{"compound": "YbFe4Ge2 (1 0 0) surface", "space_group": "P42/mnm", "system": "7.1 Å thin film", "method": "HSE03", "electronic DOS in a window of about ±0.2 eV centered on the Fermi energy [states/eV per atom]": 0.415, "spin polarization near E_F [%]": -14.16, "highest spin magnetic moment among all atomic sites [μB]": 2.856}
{"compound": "TlCdCrCl6", "space_group": "P312", "system": "neutral Cl vacancy, supercell size: 27 atoms", "method": "DFT-HSE06", "computed energy gap between occupied and unoccupied states [eV]": 2.373, "total spin moment per cell [μB]": 10, "highest spin magnetic moment among all atomic sites [μB]": 3.588}
{"compound": "HfZn3Ga3", "space_group": "R-3m", "method": "DFT-HSE06", "heat of formation [eV/atom]": -0.2}
{"compound": "Rh7In3", "space_group": "P-1", "system": "neutral Rh vacancy (site 4 of 4), supercell size: 30 atoms", "method": "DFT-r2SCAN", "electronic DOS in a window of about ±0.4 eV centered on the Fermi energy [states/eV per atom]": 1.027}
{"compound": "InGa2PAs2", "space_group": "P3m1", "system": "neutral As vacancy (next to 4 In), 36-atom cell, from the pure elements", "method": "MACE-MPA-0 (machine-learned potential)", "defect formation energy [eV]": 1.2}
{"compound": "NbWGe2Si2", "space_group": "P4mm", "system": "neutral Si vacancy (next to 1 Ge, 1 Nb, 4 Si and 4 W), supercell size: 24 atoms", "method": "DFT-HSE06", "electronic DOS in a window of about ±0.4 eV centered on the Fermi energy [states/eV per atom]": 0.302}
{"compound": "CdAs2", "space_group": "I4122", "system": "Mn dopant on an As site, 1-in-16 replacement", "method": "DFT-PBEsol", "computed energy gap between occupied and unoccupied states [eV]": 0.000}
{"compound": "MgRh2Si (1 1 0) surface", "space_group": "Fm-3m", "system": "6.3 Å thin film", "method": "DFT-PBEsol", "work function φ [eV]": 4.3}
{"compound": "La3Ni3Ge2 (0 0 1) surface", "space_group": "Cmcm", "system": "7.9 Å thin film", "method": "HISS", "electronic DOS in a window of about ±0.2 eV centered on the Fermi energy [states/eV per atom]": 0.485}
{"compound": "WFeCo2", "space_group": "P4/mmm", "system": "Au dopant on a Fe site, 1-in-8 replacement", "method": "DFT-PBEsol", "electronic DOS in a window of about ±0.4 eV centered on the Fermi energy [states/eV per atom]": 0.931}
{"compound": "VCo3", "space_group": "P63/mmc", "system": "(0001) surface, 12.0 Å film", "method": "DFT-PBEsol", "remark": "doubtful", "net magnetic moment μ [μB per atom]": 0.5}
{"compound": "CrAl2", "system": "film, in (001) orientation,, thickness t ≈ 12 Å", "method": "HSEsol", "remark": "doubtful", "work function φ [eV]": 4.6}
{"compound": "Au5CuSn6", "space_group": "P-31m", "system": "(10-10) surface, 12.9 Å film", "method": "DFT (LDA)", "electronic DOS in a window of about ±0.2 eV centered on the Fermi energy [states/eV per atom]": 0.426}
{"compound": "A15 Ta3Au", "system": "Pb dopant on a Ta site, 1-in-24 replacement", "method": "TM", "remark": "doubtful: it includes the strain energy of another functional's geometry", "substitutional energy [eV]": 1.3}
{"compound": "Ta4WTiC6", "space_group": "P3m1", "system": "Hf dopant on a Ta site (site 2 of 4), 1-in-16 replacement", "method": "DFT-HSE06", "remark": "doubtful: it includes the strain energy of another functional's geometry", "substitutional energy [eV]": -0.6}
{"compound": "ordered CdSe0.25Te0.75", "space_group": "P-4m2", "method": "DFT-PBEsol", "a-axis length [Å]": 4.530, "c [Å]": 12.73}